Ba3CuAu (C2/m) by r2SCAN+rVV10 → bulk layer spacing d 7.50 Å, closest interlayer contact distance 4.13 Å
rhombohedral Mo1 Se1 Te1 (R3m) by r2SCAN+rVV10 → bulk layer spacing d 6.78 Å, closest interlayer contact distance 3.87 Å
monoclinic Fe1 Pd1 Se4 (C2/m) by r2SCAN+rVV10 → bulk layer spacing d 5.12 Å, closest interlayer contact distance 3.21 Å
monoclinic As1 Se4 Sn1 (C2/m) by r2SCAN+rVV10 → bulk layer spacing d 6.14 Å, closest interlayer contact distance 3.64 Å
C20H18N4O15P2V4 (P-1) by r2SCAN+rVV10 → bulk layer spacing d 8.79 Å, closest interlayer contact distance 2.30 Å
monoclinic C17H11CoN3O4 (Pc) by r2SCAN+rVV10 → bulk layer spacing d 9.27 Å, closest interlayer contact distance 2.33 Å
NaB(OH)4 (P21/c) by r2SCAN+rVV10 → bulk layer spacing d 5.15 Å, closest interlayer contact distance 1.71 Å
monoclinic Sb1 Se4 Ti1 (C2/m) by r2SCAN+rVV10 → bulk layer spacing d 6.09 Å, closest interlayer contact distance 3.58 Å
SmTe3 (Cmcm) by r2SCAN+rVV10 → bulk layer spacing d 13.01 Å, closest interlayer contact distance 4.32 Å
monoclinic S4 Sb1 Ti1 (C2/m) by r2SCAN+rVV10 → bulk layer spacing d 5.82 Å, closest interlayer contact distance 3.52 Å
Sb3Se4 (C2/m) by r2SCAN+rVV10 → bulk layer spacing d 12.74 Å, closest interlayer contact distance 3.55 Å
Au2(SeO3)2(SeO4) (Cmc21) by r2SCAN+rVV10 → bulk layer spacing d 4.13 Å, closest interlayer contact distance 2.97 Å
Ti2SeS3 (Pm) by r2SCAN+rVV10 → bulk layer spacing d 5.86 Å, closest interlayer contact distance 3.51 Å
monoclinic Rh1 S6 V2 (C2/m) by r2SCAN+rVV10 → bulk layer spacing d 5.80 Å, closest interlayer contact distance 3.33 Å
monoclinic Pd1 Rh1 Sr6 (C2/m) by r2SCAN+rVV10 → bulk layer spacing d 6.36 Å, closest interlayer contact distance 4.35 Å
orthorhombic Sn1 Te3 (Cmcm) by r2SCAN+rVV10 → bulk layer spacing d 13.53 Å, closest interlayer contact distance 4.11 Å